Computed values

r²SCAN predicts that LaRhIrSnP in P4/nmm has an absorptive part of the interband relative permittivity at 3 eV of 12 and an absorptive part of the interband relative permittivity at 5 eV of 8.9.